Computed values

compound  symmetry  system  method  remark  [E(slab + n O) − E(slab) − (n/2) E(O2)]/n without ZPE [eV]
Ru  P63/mmc  freestanding 0.7 nm thick membrane with (10-10) surface orientation, made, 6 atomic layers, both faces Ru-terminated and cut 0.78 Å above the next layer, with 8.7 O atoms/nm² adsorbed in an ordered layer on the top face  DFT-r2SCAN  not checked against measurements; magnetic here, unlike the bulk, perhaps spuriously  -2.57
NbAs  I41md  freestanding 1.18 nm thick membrane with (001) surface orientation, made, 8 atomic layers, unlike faces with the top one Nb-terminated, with 8.3 O atoms/nm² adsorbed in an ordered layer on the top face  RPBE on rescaled r²SCAN geometries  not checked against measurements  -3.71